DFT results

## In3NPAs (Imm2), (100) surface, 4.0 Å film
revTPSS results
E_vac − E_CBM: 4.23 eV

## alpha-LiSiNO, point defect Mn_Li, on 1 of 8 sublattice sites
PBE+U results
total spin magnetic moment of the cell: 4 Bohr magnetons
largest local spin magnetic moment μ_spin: 4.144 Bohr magnetons

## HfZrPdPtSi2 (Pmc21), (010) surface, 15.1 Å film
MACE-MPA-0 (machine-learned potential) results
surface energy γ: 1.96 J m⁻²

## TiO2 (P6222), (10-11) surface, 3.9 Å film
DFT (PBEsol) results
E_vac − E_CBM: 4.75 eV
experiment: TiO2 (rutile, P42/mnm): electron affinity 4 eV

## grattarolaite (Fe3PO7), point defect V_O^0 (3-fold site), 33 atoms per supercell
DFT (LDA) results
remark: not the ground state
total spin magnetic moment of the cell: 43 Bohr magnetons
largest local spin magnetic moment μ_spin: 4.114 Bohr magnetons

## niobium monohydride (NbH), thin film exposing the (001) face, ~8 Å thick, outermost H replaced by F
DFT (PBE) results
density of states within about 0.2 eV of the Fermi energy: 1.071 states/eV per atom

## cubic metallic rhodium (Rh) (Fm-3m, No. 225), (311) face, slab thickness = 3.4 Å
DFT (PBEsol) results
average nearest-neighbor distance ⟨dNN⟩: 2.545 Å
vertical distance between the film's topmost and bottommost nuclei: 2.070 Å
smallest interatomic separation: 2.527 Å

## monoclinic As7 Ga2 In6 P1 (Pm, No. 6), point defect P_i^0, pure-element reservoirs, 32-atom supercell
DFT (PBEsol) results
formation energy E_f: 2.17 eV

## In4Te3 (R-3m), (10-11) surface, 11.1 Å film
DFT (r2SCAN) results
E_vac − EF: 4.27 eV

## zinc-blende aluminum arsenide
DFT (PBEsol) results
G_Hill: 39.45 GPa
aggregate Young's modulus Y (VRH): 100.2 GPa
single-crystal elastic constant C11: 107.9 GPa
single-crystal elastic constant C12: 54.59 GPa
single-crystal elastic constant C44: 51.32 GPa
Poisson's ratio νH in the Hill approximation: 0.269
experiment: shear modulus 44 GPa, Young's modulus 116 GPa, C11 119.3 GPa (zinc blende, 300 K), C12 57.2 GPa (zinc blende, 300 K), C44 57.2 GPa (zinc blende, 300 K), Poisson's ratio 0.26 (zincblende)

## Li4OI2 (I4/mmm), sheet, 3 layers
PBE+D3(BJ) results
calculated minimum vertical band gap: 4.588 eV

## Sc9Al9S2N16 (Cm), middle pair
MACE-MPA-0 (machine-learned potential) results
pair interaction energy (negative = attractive): -1.303 eV